SrAu9Al3 (C2/m) by r2SCAN meta-GGA -> mean atoms-in-molecules (AIM) charge on Sr 1.47 e, mean atoms-in-molecules (AIM) charge on Au -0.79 e, mean atoms-in-molecules (AIM) charge on Al 1.88 e
TiIr4Ga3 (Pmma) by r2SCAN meta-GGA -> mean atoms-in-molecules (AIM) charge on Ti 1.59 e, mean atoms-in-molecules (AIM) charge on Ir -0.99 e, mean atoms-in-molecules (AIM) charge on Ga 0.79 e
ScHfCo (C2/m) by r2SCAN meta-GGA -> mean atoms-in-molecules (AIM) charge on Sc 1.36 e, mean atoms-in-molecules (AIM) charge on Hf 0.52 e, mean atoms-in-molecules (AIM) charge on Co -1.88 e
Ta3W (R-3m) by r2SCAN meta-GGA -> mean atoms-in-molecules (AIM) charge on Ta 0.24 e, mean atoms-in-molecules (AIM) charge on W -0.73 e
Ag3ZrBr2Cl6 (C2/m) by r2SCAN+rVV10 -> mean atoms-in-molecules (AIM) charge on Ag 0.67 e, mean atoms-in-molecules (AIM) charge on Zr 2.44 e, mean atoms-in-molecules (AIM) charge on Br -0.38 e, mean atoms-in-molecules (AIM) charge on Cl -0.61 e
Fe2ScO2(BO3) (Pbam) by r2SCAN+U -> mean atoms-in-molecules (AIM) charge on Fe 1.47 e, mean atoms-in-molecules (AIM) charge on Sc 2.10 e, mean atoms-in-molecules (AIM) charge on B 2.41 e, mean atoms-in-molecules (AIM) charge on O -1.49 e
NbRhGe (F-43m) by r2SCAN meta-GGA -> mean atoms-in-molecules (AIM) charge on Nb 1.41 e, mean atoms-in-molecules (AIM) charge on Rh -1.19 e, mean atoms-in-molecules (AIM) charge on Ge -0.22 e
ordered Ta0.25Nb0.75W (Pmmm) by r2SCAN meta-GGA -> mean atoms-in-molecules (AIM) charge on Ta 0.66 e, mean atoms-in-molecules (AIM) charge on Nb 0.69 e, mean atoms-in-molecules (AIM) charge on W -0.68 e
Hf2Pt9Ag (P4/mmm) by r2SCAN meta-GGA -> mean atoms-in-molecules (AIM) charge on Hf 2.00 e, mean atoms-in-molecules (AIM) charge on Pt -0.48 e, mean atoms-in-molecules (AIM) charge on Ag 0.29 e
Ca8PdAg2 (C2/m) by r2SCAN meta-GGA -> mean atoms-in-molecules (AIM) charge on Ca 1.12 e, mean atoms-in-molecules (AIM) charge on Pd -3.34 e, mean atoms-in-molecules (AIM) charge on Ag -2.83 e
CaLaPt2Zn4 (Amm2) by r2SCAN meta-GGA -> mean atoms-in-molecules (AIM) charge on Ca 1.39 e, mean atoms-in-molecules (AIM) charge on La 1.48 e, mean atoms-in-molecules (AIM) charge on Pt -1.43 e, mean atoms-in-molecules (AIM) charge on Zn -0.01 e
LiTl2BSe4 (I-4) by r2SCAN+rVV10 -> mean atoms-in-molecules (AIM) charge on Li 0.89 e, mean atoms-in-molecules (AIM) charge on Tl 0.64 e, mean atoms-in-molecules (AIM) charge on B 0.89 e, mean atoms-in-molecules (AIM) charge on Se -0.76 e
lithium yttrium borohydride (LiY(BH4)4) (P-42m) by r2SCAN+rVV10 -> mean atoms-in-molecules (AIM) charge on Li 0.91 e, mean atoms-in-molecules (AIM) charge on Y 2.11 e, mean atoms-in-molecules (AIM) charge on B 1.76 e, mean atoms-in-molecules (AIM) charge on H -0.63 e
NpBe2Si2 (P4/nmm) by r2SCAN meta-GGA -> mean atoms-in-molecules (AIM) charge on Np 1.30 e, mean atoms-in-molecules (AIM) charge on Be 1.39 e, mean atoms-in-molecules (AIM) charge on Si -2.04 e
SrLa3Ti4O12 (P1) by r2SCAN+U -> mean atoms-in-molecules (AIM) charge on Sr 1.61 e, mean atoms-in-molecules (AIM) charge on La 2.13 e, mean atoms-in-molecules (AIM) charge on Ti 2.12 e, mean atoms-in-molecules (AIM) charge on O -1.37 e
Rh3Pt (C2/m) by r2SCAN meta-GGA -> mean atoms-in-molecules (AIM) charge on Rh 0.08 e, mean atoms-in-molecules (AIM) charge on Pt -0.25 e
Mg4B6O13 (I-43m) by r2SCAN meta-GGA -> mean atoms-in-molecules (AIM) charge on Mg 1.76 e, mean atoms-in-molecules (AIM) charge on B 2.44 e, mean atoms-in-molecules (AIM) charge on O -1.67 e
La2TiPd3Ge4 (P-4m2) by r2SCAN meta-GGA -> mean atoms-in-molecules (AIM) charge on La 1.59 e, mean atoms-in-molecules (AIM) charge on Ti 1.30 e, mean atoms-in-molecules (AIM) charge on Pd -0.87 e, mean atoms-in-molecules (AIM) charge on Ge -0.46 e
C13H13NO (P-1) by r2SCAN+rVV10 -> mean atoms-in-molecules (AIM) charge on C 0.07 e, mean atoms-in-molecules (AIM) charge on H 0.12 e, mean atoms-in-molecules (AIM) charge on O -1.24 e, mean atoms-in-molecules (AIM) charge on N -1.20 e
RbLu(NH2)4 (C2/c) by r2SCAN meta-GGA -> mean atoms-in-molecules (AIM) charge on Rb 0.84 e, mean atoms-in-molecules (AIM) charge on Lu 2.18 e, mean atoms-in-molecules (AIM) charge on N -1.38 e, mean atoms-in-molecules (AIM) charge on H 0.31 e
KLiCeS3 (P2_1/m) by r2SCAN+rVV10 -> mean atoms-in-molecules (AIM) charge on K 0.84 e, mean atoms-in-molecules (AIM) charge on Li 0.87 e, mean atoms-in-molecules (AIM) charge on Ce 1.96 e, mean atoms-in-molecules (AIM) charge on S -1.22 e
Ti4PdPt (P4/mmm) by r2SCAN meta-GGA -> mean atoms-in-molecules (AIM) charge on Ti 0.88 e, mean atoms-in-molecules (AIM) charge on Pd -1.49 e, mean atoms-in-molecules (AIM) charge on Pt -1.77 e
La2NiSiN (P2_1/m) by r2SCAN meta-GGA -> mean atoms-in-molecules (AIM) charge on La 1.60 e, mean atoms-in-molecules (AIM) charge on Ni -0.47 e, mean atoms-in-molecules (AIM) charge on Si -1.07 e, mean atoms-in-molecules (AIM) charge on N -1.66 e
BaGaSb (P3m1) by r2SCAN+rVV10 -> mean atoms-in-molecules (AIM) charge on Ba 1.23 e, mean atoms-in-molecules (AIM) charge on Ga -0.22 e, mean atoms-in-molecules (AIM) charge on Sb -1.01 e